[r²SCAN] HfSiO4 (Pmn2_1), (100)-oriented surface, 6.0 Å thick film: electron affinity = 2.87 eV
[r²SCAN+SOC] PbTaS2 (P6_3/mmc), (11-20)-oriented surface, 5.1 Å thick film (remark: doubtful: it includes the strain energy of another functional's geometry): surface energy γ = 1.03 J/m^2
[SevenNet-l3i5+D3(BJ) (machine-learned potential)] CdLi3Na3Br8 (C2/m): Voigt–Reuss–Hill shear modulus = 13.04 GPa, Hill Young's modulus EH = 33.08 GPa, max. Γ phonon freq. (computed cell) = 273.0 1/cm, ΔH_mix relative to Na6CdBr8 (Fm-3m) and Li6CdBr8 (Fm-3m) = 15.03 meV atom⁻¹
[PW91] B2NP (R3m), (11-20)-oriented surface, 10.1 Å thick film (remark: doubtful): work function Φ = 4.71 eV
[GGA-PBE] rock-salt AgCl, point defect V_{Ag}^{0}, supercell of 32 atoms, under silver-rich conditions (remark: doubtful: it includes the strain energy of another functional's geometry): E_form = 0.04 eV
[MACE-MPA-0+D3(BJ) (machine-learned potential)] ZnCdTe2 (R3m): volume per atom = 31.8 Å³ per atom
[GGA-PBEsol] Al2Ga3As4Sb (Cm), point defect Si_{As} (site 2 of 4), substituted fraction x = 1/12: substitution energy E_sub = 1.16 eV
[GGA-PBE] HfZr3NbN5 (Cm), neutral N vacancy (next to 1 Hf and 5 Zr), 30-atom cell, from the pure elements (remark: doubtful: it includes the strain energy of another functional's geometry): E_form = 3.38 eV
[HSE06@PBE] CdCl2 (R-3m), nanosheet, 3 monolayers: electron affinity = 3.95 eV
[LDA] CaMgSnPBr3 (Pmmm): electronic density of states near the Fermi level (within about 0.4 eV) = 0.121 states/eV per atom
[SevenNet-l3i5 (machine-learned potential)] MoTi (Cmmm), (010)-oriented surface, 9.2 Å thick film: surface energy γ = 1.87 J/m^2
[SevenNet-l3i5 (machine-learned potential)] Ga6PAs5 (Cm), (010)-oriented surface, 6.1 Å thick film: surface energy γ = 0.58 J/m^2